First-principles data

* gas-phase dissociative electron attachment e⁻ + nBuNH2 → CH3CH2CH2CHNH2⁻ + H, parent molecule: butylamine: r2SCAN-D4//ωB97X-D3(BJ) (remark: not checked against measurements) thermochemical threshold energy at 0 K 4.10 eV
* the gas-phase dissociative electron attachment e⁻ + AsMe3 → AsMe2⁻ + CH3: PBE0-D3(BJ)//ωB97X-D3(BJ) (remark: not checked against measurements) thermochemical threshold energy at 0 K 2.12 eV
* electron-induced dipolar dissociation of gaseous CF3CN into F⁻ and CF2CN⁺, parent molecule: trifluoroacetonitrile: PBE0-D3(BJ)//ωB97X-D3(BJ) (remark: not checked against measurements) thermochemical threshold energy at 0 K 11.17 eV
* gas-phase negative ion formation via e⁻ + CF3SO3H → CF3SO3⁻ + H, parent molecule: trifluoromethanesulfonic acid: CCSD(T)//ωB97X-D3(BJ) (remark: not checked against measurements) thermochemical threshold energy at 0 K -0.67 eV